Computed values

r2SCAN predicts that La2CoSiGe in Cm has an average distance between Ge and its 2 nearest neighbours of 2.496 angstrom and an average distance between Si and its 2 nearest neighbours of 2.407 angstrom.